formula & symmetry & system & theory & remark & result \\
\hline
amorphous In-Ga-Zn-O (In:Ga:Zn = 2:1:1) & - & In atom (bonded to 6 O at 2.10 to 2.29 Å), pristine structure from quench run 6 & r2SCAN with semicore states & such values missed their lab check, which had only other elements; a learned potential made the glass & ¹¹⁵In NMR quadrupolar coupling parameter C_Q 151 MHz \\
the gas-phase dissociation SiH2(OEt)⁻ → SiH2⁻ + OEt & - & - & ωB97M-V//ωB97X-D3(BJ) & not checked against measurements; a structure keeps a stray imaginary mode & dissociation energy D_0 3.96 eV \\
amorphous Al2O3 with 7.2 OH per nm² & - & reaction [C4H7O2]* + MoCl5 → Cl* + [C4H7O2]MoCl4* at a full inhibitor layer of butanoic acid (bound by nPrCOOH + OH* → C4H7O2* + H2O; 4.5 per nm²), less one molecule per cell,, 1.11 nm² cell, gas at 10 Pa & transition-state theory on r2SCAN+rVV10 & not checked against measurements; an unconfirmed saddle; one patch of a glass that a learned potential made; the product can fall back, so it assumes a further step that takes 1 s; the reference layer relaxed to a lower form; the slab has a lower form; with estimated vibrations & log10 of the net rate per site in s⁻¹ at 250 °C, ignoring competing reactions -16.0; log10 of the net rate per site in s⁻¹ at 400 °C, ignoring competing reactions -14.7; log10 of the net rate per site in s⁻¹ at 550 °C, ignoring competing reactions -14.5 \\
amorphous SiO$_{2}$ with 4.1×10¹⁴ OH/cm² & - & reaction O-H* + Ru(EtCp)2 → O-Ru(EtCp)* + EtCpH (Ru(EtCp)2 = bis(ethylcyclopentadienyl)ruthenium) at a full inhibitor layer of butanoic acid (bound by nPrCOOH + OH* → C4H7O2* + H2O; 3.4 per nm²), A = 1.45 nm², P = 10 Pa & transition-state theory on HSE06-D3(BJ)//r2SCAN+rVV10 & not checked against measurements; a higher saddle may lie on the way; one patch of a glass that a learned potential made; the slab has a lower form; with estimated vibrations & Arrhenius activation energy of the reaction from the adsorbed state at 250 °C 4.49 eV; log10 of the first-order rate constant for reaction of the adsorbed species, in s⁻¹, at 250 °C -32.2; log10 k$_{r}$ (reverse reaction, k$_{r}$ in s⁻¹) at 250 °C -0.7; lg of the reactive collision probability at the surface at 250 °C -42.8 \\
reaction MoHCp(CO)3(g) + 5/2 N2H4(g) → Mo(s) + 5 HCN(g) + 3 CO(g) + 11/2 H2(g) & - & - & optB88-vdW//rev-vdW-DF2 & this method missed its lab check, putting depositions too far uphill & ΔE$_{elec}$ of reaction 7.62 eV; reaction Gibbs energy at 200 °C with all gaseous species at partial pressures of 1 bar -0.74 eV; reaction Gibbs energy at 300 °C with all gaseous species at partial pressures of 1 bar -2.15 eV; reaction Gibbs energy at 400 °C with all gaseous species at partial pressures of 1 bar -3.57 eV \\
gas-phase dissociative ionization e⁻ + Ge(OH)(OiPr) → Ge(OiPr)⁺ + OH + 2 e⁻ & - & - & B2GP-PLYP-D3(BJ)//ωB97X-D3(BJ) & not checked against measurements & minimum energy thermochemically required for the reaction at 0 K 10.71 eV \\
gas-phase reaction Cu(dmap)2 + HF → CuF(dmap) + Hdmap & - & dmap: 1-dimethylamino-2-propoxo & transition-state theory on r2SCAN-D4//PBE0-D3(BJ) & not checked against measurements; the saddle lies below the separated products; the reactants first form a complex; the barrier from the reactants' complex may be much higher & log10(k′/s⁻¹), with k′ the pseudo-first-order rate constant at 100 Pa co-reactant and 200 °C 5.0; log10(k′/s⁻¹), with k′ the pseudo-first-order rate constant at 100 Pa co-reactant and 300 °C 5.9; log10(k′/s⁻¹), with k′ the pseudo-first-order rate constant at 100 Pa co-reactant and 400 °C 6.6 \\
F⁻ production by DEA to gas-phase WF$_{3}$Cl$_{3}$ with WF$_{2}$Cl$_{3}$ as the neutral fragment & - & - & PBE0-D3(BJ)//ωB97X-D3(BJ) & not checked against measurements & minimum energy thermochemically required for the reaction at 0 K 0.80 eV \\
thermal ALD of Ir on Ir(111) from IrCl(CO)3, then HCHO & - & doses: 10 Pa for 2 s then 100 Pa for 10 s, with 5 s purges & a mean-field microkinetic model on RPBE//rev-vdW-DF2 (worse than guessing on published processes) & this model missed its lab check; the model has no sink for the precursor's carbon, so any that stays limits growth; no growth of Ir; that may be false, as this functional puts deposition too far uphill & net Ir deposition per ALD cycle at 100 °C 0.00 atoms/nm² \\
clean W(110) & - & reaction W-[C2H6Si]* + HfCl4 → W-HfCl3* + [C2H6Si]Cl* at a full inhibitor layer of dichlorodimethylsilane (bound by SiMe2Cl2 → SiC2H6* + 2 Cl*; 2.0 per nm²), A = 1.48 nm², P = 10 Pa & transition-state theory on r2SCAN+rVV10 & not checked against measurements; from a constrained structure, not a true saddle; with estimated vibrations & log10 of the pre-exponential factor for the reaction from the adsorbed state in s⁻¹ at 250 °C 13.1; log10 of the first-order rate constant for reaction of the adsorbed species, in s⁻¹, at 250 °C -10.6 \\
amorphous In-Ga-Zn-O (In:Ga:Zn = 2:3:1) & - & O atom (bonded to 2 In and 1 Ga; 2.61 Å from the defect) at interstitial H (charge -1; as H on metal; nearest metals Ga at 1.6 Å, Zn at 1.7 Å, Ga at 2.5 Å, Ga at 3.0 Å and In at 3.0 Å) & r2SCAN & such values missed their lab check; a learned potential made the glass; usually not the lowest form at this charge; includes a lasting rearrangement of the glass & ¹⁷O QCC (C_Q) 5.17 MHz; quadrupolar asymmetry parameter η$_{Q}$ 0.33 \\
bilayer of α-In2Se3 (fourfold side up) on α-In2Se3 (fourfold side down) in AbBcA BcAaB stacking & - & stacking sequence read from the bottom up, capital letters denote anions & LDA & not checked against measurements & valence band edge E$_{v}$ relative to the vacuum above the top surface -5.062 eV; E$_{CBM}$ − E$_{vac}$ (top side) -4.648 eV \\
bare monoclinic WO3(001) & - & ordered monolayer of the alcohol C18H38O (R-OH → RO* + H*, R = octadecyl, H* on a surface anion), 1.84 molecules per nm², 1 per cell & rev-vdW-DF2 & this kind of calculation missed its lab check; such tilts were far too large; protons moved, so the layer isn't quite the equation's product & chain tilt angle from the surface normal 71 deg \\
the gas-phase reaction ReO3I → ReO3 + I & - & - & PBE0-D3(BJ) & - & r(Re-I), leaving ligand, reactant geometry 2.575 Å; overall Wiberg-Mayer bond order between the leaving ligand and the rest of the complex 0.89; relaxed force constant (1/compliance constant) of the scissile bond 221 N/m; atoms-in-molecules (AIM) charge on the leaving ligand in the reactant -0.22 e; electronic dissociation energy to frozen fragments 326 kJ mol⁻¹ \\
Si(111) whose top-layer Si atoms each carry one H & - & etch step (*Si)GeHF2 → *SiH + GeF2(g) (GeF2 leaving), 1.15 nm² supercell & rev-vdW-DF2//r2SCAN+rVV10 & r2SCAN+rVV10 missed its lab check on barriers & ΔE‡ 1.70 eV; reverse activation barrier relative to the adsorbed products 1.54 eV \\
InGaZnO$_{4}$ quenched into the amorphous state at 270 K ps⁻¹ & - & O atom (neighbours Ga at 1.78 Å (which has 4 O), Zn at 1.93 Å (5 O), In at 2.16 Å (5 O); 2.53 Å from the defect) at interstitial H (charge -1; as H on metal; nearest metals Zn at 1.7 Å, In at 1.8 Å, Ga at 3.0 Å, Zn at 3.0 Å and Ga at 3.5 Å) & LAK on r2SCAN geometries & such values missed their lab check; a learned potential made the glass; usually not the lowest form at this charge & ¹⁷O QCC (C_Q) 5.10 MHz; quadrupolar asymmetry parameter η$_{Q}$ 0.58 \\
one excess H2O in molecular or dissociated (2 OH) form in a-InGaZnO (In/Ga/Zn = 2/1/2) & - & charge 0, as two hydroxyls, with O bonded to Zn at 1.90 Å, In at 2.18 Å, and O bonded to Zn at 2.06 Å, Zn at 2.16 Å, Zn at 2.22 Å & r2SCAN & a learned potential made the glass & largest harmonic vibrational wavenumber with only the defect atoms free to move 3666 cm-1; average Bader effective charge of the O in question -1.29 e \\
interstitial nitrogen impurity at the (101) twin plane of NiSi (MnP prototype) & - & segregant areal density 1.98 nm^-2 & r2SCAN & a lower structure may exist & nearest-neighbor N-Si distance (shortest) 1.78 Å; nearest-neighbor N-Ni distance (shortest) 1.92 Å; Bader-analysis charge state of the nitrogen solute (negative = electrons gained) -2.30 e; grain boundary expansion relative to the clean boundary, measured along the boundary normal 0.08 Å \\
amorphous In-Ga-Zn oxide (In:Ga:Zn = 1:3:2) & - & O atom (bonded to 2 Ga and 1 Zn; 3.62 Å from the defect) at an O vacancy holding two H (charge +2; as one H on metal and a hydroxyl; the missing O was bonded to 2 Ga and 1 Zn; nearest metals Ga at 1.9 Å, Ga at 2.0 Å, Zn at 2.9 Å, Ga at 3.3 Å and Ga at 3.3 Å) & HSE06 on r2SCAN geometries & such values missed their lab check; a learned potential made the glass & ¹⁷O QCC (C_Q) 6.12 MHz \\
Al2Lu & Fd-3m & Lu on Al's site paired with interstitial Al, lowest such form found & PBEsol + dilute-defect thermodynamics & not checked against measurements & apparent defect formation energy at 300 °C, stoichiometric composition 4.59 eV; effective formation energy at 300 °C with 0.2 at.% excess Al 5.59 eV; effective formation energy at 300 °C with 0.2 at.% excess Lu 3.59 eV \\
bare Cu(111) & - & reaction Ru(EtCp)(NC4H4) → C11H12NRu* + H* (by C-H scission; Ru(EtCp)(NC4H4) = (ethylcyclopentadienyl)(pyrrolyl)ruthenium), 0.88 nm² cell & optB88-vdW//r2SCAN+rVV10 & r2SCAN+rVV10 missed its lab check on barriers; crowded by its periodic images & apparent activation energy relative to the separated reactants 0.45 eV \\
aqueous cleavage of the Si-O bond of Si(OH)-O at a corner of the cube Si8O12, whose other corners bear H (a cluster model of SiO2) by F⁻ & - & microsolvated by 3 extra waters, 1 mol/L etchant, associative route & ωB97M-V/C-PCM//B3LYP-D4 & this method missed its lab check; B3LYP-D4 and ωB97M-V disagree, so the saddle may be misplaced & activation free energy at 25 °C (largest rise from the reactants or any earlier minimum) 122.5 kJ mol⁻¹; common logarithm of the transition-state theory (TST) rate per bond per second in 1 molar etchant at 25 °C -8.7 \\
PtSi (platinum silicide) & Pnma & free-standing wire, 0.57 nm across and running along [010],, 6-atom Pt$_{3}$Si$_{3}$ repeat unit, axial transport at 300 K & r2SCAN & not checked against measurements; magnetic here, unlike the bulk, perhaps spuriously; another spin state competes & conductance in the ballistic limit 2.86 G₀; conductance per unit cross-section in the ballistic limit 0.882 ×10¹⁵ S/m²; ballistic conductance per unit area normalised by its bulk value 2.05; conductivity normalised by its bulk value at the same constant τ 1.81; relative contribution of the majority spin channel to the total ballistic conductance 47 % \\
calcium platinum germanide (CaPtGe$_{2}$) & Immm & relaxed using the r2SCAN functional, a the shortest axis and c the longest & r2SCAN + Boltzmann transport with a constant mean free path & this method missed its lab check; a component's sign depends on the scattering that is assumed; the bands' parts of the mean Hall coefficient nearly cancel, so unequal scattering could change even its sign; so anisotropic that a polycrystal's value can lie far from the mean & ordinary low-field Hall coefficient R$_{H}$ for B ∥ a at 295 K (negative for electrons) -2.50 ×10⁻¹⁰ m³/C; ordinary Hall coefficient R$_{0}$ at 295 K in a weak field parallel to b (negative for electron-like carriers) 1.69 ×10⁻¹⁰ m³/C; normal Hall coefficient at 295 K in a weak magnetic field parallel to c (negative for n-type conduction) -0.759 ×10⁻¹⁰ m³/C; directional mean of the ordinary Hall coefficient for ω$_{cτ}$ ≪ 1 at 295 K (R$_{H}$ < 0 for electrons) -0.521 ×10⁻¹⁰ m³/C \\
intermetallic Al$_{3}$Ni & Pnma & C interstitial (C$_{\mathrm{i}}$) & RPBE & not checked against measurements & defect formation energy relative to the lowest-energy C site at the Al-rich limit where a native defect becomes spontaneous 0.43 eV; defect formation energy relative to the lowest-energy C site at the Ni-rich limit where a native defect becomes spontaneous 0.00 eV; E$_{f}$ − E$_{f}$,min for C sites at mid-range chemical potentials 0.00 eV \\
aluminum vacancy defect on the (11$\bar{1}$) surface (Al termination) of C2/m-structured CuAl & - & outermost atoms shifted to the lowest minimum found at (1×1) periodicity, cell choice β = 125° & PBEsol & not checked against measurements; this form of the face wouldn't be stable in equilibrium & effective formation energy (stoichiometric bulk reference, 300 °C) 0.22 eV \\
the gas-phase reaction Ru(Me-amd)2(CO)2 + NH3 → Ru(NH2)(Me-amd)(CO)2 + HMe-amd & - & Me-amd: N,N'-dimethylacetamidinato & r2SCAN-D4//PBE0-D3(BJ) & not checked against measurements; the saddle lies below the separated products; the reactants first form a complex; the barrier from the reactants' complex may be much higher & single-step enthalpy barrier at 298 K from separated reactants -23.8 kJ mol⁻¹ \\
antipolar orthorhombic Pbca Hf$_{0.25}$Zr$_{0.75}$O$_{2}$ with a cerium cation fraction of 3.12% & - & zero stress, one Zr$_{24}$Hf$_{7}$CeO$_{64}$ special quasirandom structure (SQS) & PBEsol & - & smallest pseudocubic lattice constant 5.030 Å; intermediate pseudocubic lattice parameter 5.078 Å; longest pseudocubic lattice parameter 5.250 Å \\
organosilicate glass (SiCOH) with one methyl group to three Si (modelled as Si30C10O55H30) & - & reaction Si-CH3 + H2O → Si-OH + CH4 of one molecule with one Si-CH3 bond, at one 1.83 Å bond picked for a low transition state, with the attacked Si bonded to 3 O and 1 C, and the leaving C to 3 H and 1 Si at angles of 110°, 111° and 112° to the bond & r2SCAN on r2SCAN+rVV10 geometries & the same calculation in r2SCAN+rVV10 missed its lab check on reaction energies; the glass is a bond-switching model & energy change on reaction (starting from the free gas and the empty glass, by-product lost to the gas phase, negative if energetically favoured) -1.39 eV \\
gas-phase reaction Al(N(CH3)2)2Cp → Al(N(CH3)2)(CH3N)Cp + CH3 & - & - & a collision-limit estimate on PBE0-D3(BJ) with Lindemann falloff & not checked against measurements & log10 of an upper bound on the rate constant in s⁻¹ at 300 °C, in 100 Pa of N$_{2}$ -11.0 \\
gas-phase reaction SiF(CH3)3 → SiF(CH2)(CH3) + CH4 & - & - & rev-vdW-DF2//PBE0-D3(BJ) & the same calculation in ωB97M-V missed its lab check on main-group barriers & activation enthalpy at 298 K (one step) 337.1 kJ mol⁻¹ \\
Cu$_{2}$O(100) with a bridging OH density of 5.6 nm⁻², as a model of the native oxide on Cu & - & MoCl5 adsorbed on a full inhibitor layer of acetic acid (bound by AcOH + OH* → C2H3O2* + H2O; 5.6 per nm²), less one molecule per cell,, A = 1.43 nm², P = 10 Pa & transition-state theory on r2SCAN+rVV10 & not checked against measurements; with estimated vibrations & log10(θ) at adsorption-desorption equilibrium for the intact molecule, 400 °C, reactions ignored -0.1 \\